First-principles data

monoclinic VFe5Ni6 (C2/m) by r2SCAN -> V_zz at the V nucleus -0.60 ×10²¹ V/m², EFG asymmetry parameter η at the V site 0.13, unsigned quadrupole coupling constant (QCC) of V 0.749 MHz, highest NQR transition frequency for V 0.160 MHz
monoclinic HfZrNiP (P2_1/m) by r2SCAN -> V_zz at the P nucleus 0.82 ×10²¹ V/m², EFG asymmetry parameter η at the P site 0.26